DFT results

At the transition-state theory on rev-vdW-DF2//r²SCAN+rVV10 level, HfCl4 adsorbed on a full inhibitor layer of hexafluoroacetylacetone (enol) (bound by Hhfac → C5HO2F6* + ½ H2; 2.0 per nm²), less one molecule per cell, on clean W(110) (1.48 nm² surface unit cell, gas-phase pressure of 10 Pa) (remark: not checked against measurements; with estimated vibrations) shows a log10(θ) at adsorption-desorption equilibrium for the intact molecule, 250 °C, reactions ignored of 0.0.
According to transition-state theory on ωB97M-V//r²SCAN+rVV10, Mo(C6H6)2 adsorbed on a full inhibitor layer of (dimethylamino)trimethylsilane (bound by SiMe3(NMe2) + H* → SiC3H9* + C2H7N; 2.8 per nm²), less one molecule per cell, on amorphous SiO2 surface bearing 4.1 OH groups per nm² (1.45 nm² surface unit cell, gas-phase pressure of 10 Pa) (remark: not checked against measurements; a structure isn't fully relaxed; one patch of a glass that a learned potential made; the slab has a lower form; with estimated vibrations) has a log10(θ) at adsorption-desorption equilibrium for the intact molecule, 250 °C, reactions ignored of -5.6.
According to transition-state theory on r²SCAN+rVV10, methoxo(methyl)bis(methylcyclopentadienyl)hafnium adsorbed on a full inhibitor layer of 3-hexyne (bound by hexyne → C6H9* + ½ H2; 3.2 per nm²) on bare Ru(0001) (1.57 nm² cell, gas at 10 Pa) (remark: not checked against measurements; with estimated vibrations) has a log10(θ) at adsorption-desorption equilibrium for the intact molecule, 250 °C, reactions ignored of -8.7.
At the transition-state theory on HSE06-D3(BJ)//r²SCAN+rVV10 level, tricarbonyl(trimethylenemethane)ruthenium adsorbed on a full inhibitor layer of butanoic acid (bound by nPrCOOH + NH2* → C4H7O2* + NH3; 4.3 per nm²), less one molecule per cell, on amorphous Si3N4 with 4.3×10¹⁴ cm⁻² NH2 and 4.3×10¹⁴ cm⁻² NH (1.16 nm² surface unit cell, gas-phase pressure of 10 Pa) (remark: not checked against measurements; one patch of a glass that a learned potential made; the slab has a lower form; with estimated vibrations) shows a log10(θ) at adsorption-desorption equilibrium for the intact molecule, 250 °C, reactions ignored of -8.6.
According to transition-state theory on rev-vdW-DF2//r²SCAN+rVV10, MoCl5 adsorbed on a full inhibitor layer of hexafluoroacetylacetone (enol) (bound by Hhfac + OH* → C5HO2F6* + H2O; 2.7 per nm²) on amorphous Al2O3 surface bearing 7.2 OH groups per nm² (1.11 nm² surface unit cell, gas-phase pressure of 10 Pa) (remark: not checked against measurements; one patch of a glass that a learned potential made; the slab has a lower form; with estimated vibrations) has a log10(θ) at adsorption-desorption equilibrium for the intact molecule, 400 °C, reactions ignored of -10.5.